Computed values

| compound | system | theory | remark | result |
|---|---|---|---|---|
| hydrogen abstraction from CH3OH* by acac*, yielding CH3O* and Hacac*, on Mo(110) | Hacac: acetylacetone (enol), acac: acetylacetonate | harmonic transition-state theory on optB88-vdW//rev-vdW-DF2 | the same calculation in rev-vdW-DF2 missed its lab check on barriers; a lower minimum lies just before the saddle | log₁₀(k1/s⁻¹), forward step, per site with θ = 1 for each adsorbed reactant, T = 200 °C 10.5; log₁₀(k1/s⁻¹), forward step, per site with θ = 1 for each adsorbed reactant, T = 300 °C 10.7; log₁₀(k1/s⁻¹), forward step, per site with θ = 1 for each adsorbed reactant, T = 400 °C 10.7 |
| the reaction H2* + F* → HF* + H* on Ru(0001) precovered with 5.9 I per nm² | 1.02 nm² cell | harmonic transition-state theory on RPBE//rev-vdW-DF2 | the barrier may be too high, as the path starts above the reactants' lowest state | log₁₀(k1/s⁻¹), forward step, per site with θ = 1 for each adsorbed reactant, T = 200 °C 2.7; log₁₀(k1/s⁻¹), forward step, per site with θ = 1 for each adsorbed reactant, T = 300 °C 4.3; log₁₀(k1/s⁻¹), forward step, per site with θ = 1 for each adsorbed reactant, T = 400 °C 5.4; log10 of the reverse reaction rate per site in s⁻¹ at unit coverages and 300 °C 5.8 |